Calculated properties

reaction Cr(CO)5(PH3)(g) + e⁻ → Cr(CO)4(PH3)⁺(g) + CO(g) + 2e⁻
functional: B2GP-PLYP-D3(BJ)//ωB97X-D3(BJ)
remark: not checked against measurements; the double hybrid and the other functionals disagree; a ground state's spin is unsure; spin-contaminated
thermodynamic threshold (T = 0 K): 10.69 eV

(101) surface of α-cristobalite SiO2 with a single-silanol density of 4.9 nm⁻², etch step (*CH2)SiF(CH3)2 + HCl(g) → *CH3 + SiClF(CH3)2(g) (HCl breaking the last Si-C back bond), 1.63 nm² cell
functional: HSE06-D3(BJ)//r2SCAN+rVV10
theoretical band gap of the thin slab before the reaction step, including surface states: 7.31 eV
highest occupied orbital energy of the initial slab on the absolute vacuum scale: -8.31 eV
energy of the lowest unoccupied state of the initial slab, referenced to vacuum: -1.00 eV
theoretical transition-state bandgap of the thin slab with surface states: 6.56 eV
theoretical Eg (thin slab with surface states, after the step, any gaseous product desorbed): 7.56 eV
position of the slab's highest occupied electronic level after the step and loss of any gaseous product (vacuum level set to zero): -8.83 eV

zircon (ZrSiO4), (P(Si)–Y(Zr)) defect complex, charge +1, spin 1/2, about Cs symmetry, nucleus: O with 1 Si at 1.60 Å and 2 Zr at 2.15 to 2.30 Å, 2.67 Å from the atom with the most spin, mean of 2 alike
functional: HSE
¹⁷O HFC principal value Aii (lowest in magnitude): 6.59 MHz
principal component of A(¹⁷O) with the second-largest magnitude: 6.83 MHz
¹⁷O principal hyperfine coupling constant (largest in magnitude): -22.6 MHz
core-polarization contribution to the ¹⁷O isotropic hyperfine coupling constant: 8.05 MHz

hafnium zirconate (HfZrO4) [Pc], (La(Hf)–W(Hf)) defect complex, polar orthorhombic phase, Hf and Zr in alternate (001) planes, charge -1, spin 1, about C1 symmetry, nucleus: Zr with 7 O at 2.01 to 2.34 Å, 3.44 Å from the atom with the most spin
functional: HSE
remark: hardly checked against measurements for such a metal; the isotropic part is numerically unsure by about 3 MHz; the isotropic part lacks core polarization
smallest-magnitude principal value of the ⁹¹Zr hyperfine tensor: -4.27 MHz
⁹¹Zr principal hyperfine coupling constant of intermediate magnitude: -4.83 MHz
largest-magnitude principal value of the ⁹¹Zr hyperfine tensor: -5.87 MHz